(111) surface of TiN with a full NH overlayer where the next nitrogen layer would lie, surface N atom (bonded to 3 Ti, and to Ta of the adsorbate; 0.2 Å above the adsorbate-free surface's top heavy atom) beside the adsorbed product of the step N-H* + Ta(NMe2)5 → N-Ta(NMe2)4* + HNMe2, surface concentration Γ = 1.08 nm⁻² / r2SCAN+rVV10 (remark: an idealized termination; the product may have lower forms) / N-Ti bond length (min) 2.11 Å / largest bonded N–Ti distance 2.16 Å / interatomic distance of the N-Ta bond (substrate to adsorbate) 1.96 Å